monoclinic LiCe2RuO6 (space group C2/m, #12)
functional: DFT (PBEsol)
mean distance between the cerium site and the 5 closest atoms: 2.288 Å